PBEsol on r²SCAN+rVV10 geometries run on free-standing (111) slab of polar orthorhombic (Pca21) ZrO2 with 5 cation layers, polarization along c, NH3 adsorbed on both sides, 3 per side per 46 Å² surface cell (remark: not checked against measurements; includes the effect of the field from its faces' net charge) finished: excess energy per surface area (mean of both faces, relative to the crystal and free NH3 at 0 K) = 0.320 J/m², energy relative to the bulk monoclinic (P21/c) phase and free NH3 at 0 K = 143.7 meV per cation, energy change from the bare film (per NH3 taken up, negative if favorable) = -0.925 eV
PBEsol on r²SCAN+rVV10 geometries run on a free-standing (001) film of 6 cation layers cut from polar orthorhombic (Pca21) HfO2, polar axis c, with 1 × (3 O replaced by 2 N) on each face per 26 Å² cell, faces named by its polarization as cut (remark: not checked against measurements; the film left that phase as it relaxed, and what it became depends on the search) finished: excess energy per surface area (mean of both faces, relative to the crystal and free NH3 and H2O at 0 K) = 4.646 J/m², energy relative to the bulk monoclinic (P21/c) phase and free NH3 and H2O at 0 K = 1326.3 meV per cation, vacuum level at the polarization's positive face minus that at its negative face = 1.31 eV
one-shot HSE06 on r²SCAN+rVV10 orbitals and geometries run on a free-standing (100) film of 7 cation layers cut from tetragonal (P42/nmc) Hf0.5Zr0.5O2, indexed on a 3.6 × 3.6 × 5.2 Å cell, Hf and Zr in alternate planes, bare (remark: not checked against measurements; the film left that phase as it relaxed, and what it became depends on the search) finished: excess energy per surface area (mean of both faces, relative to the crystal) = 1.412 J/m², energy relative to the bulk monoclinic (P21/c) phase = 592.6 meV per cation